gallium phosphide [F$\bar{4}$3m, No. 216], Ni replacing Ga at a full screw dislocation, Burgers vector 1/2⟨110⟩, line along ⟨110⟩, core structure: glide set, reconstructed with a double period, one defect per 15.4 Å of line / r²SCAN (remark: this method missed its lab check in Si) / dislocation binding energy of the defect with charge -1, positive if attractive 0.66 eV / dislocation binding energy of the defect with charge 0, positive if attractive 0.62 eV / dislocation binding energy of the defect with charge -2, positive if attractive 0.78 eV
the reaction Ru(dmpd)2(g) + 11 O2(g) → Ru(s) + 8 CO2(g) + 6 CO(g) + 11 H2(g), dmpd: 2,4-dimethylpentadienyl / CCSD(T) with measured sublimation enthalpies / reaction enthalpy ΔH at T = 298 K -40.75 eV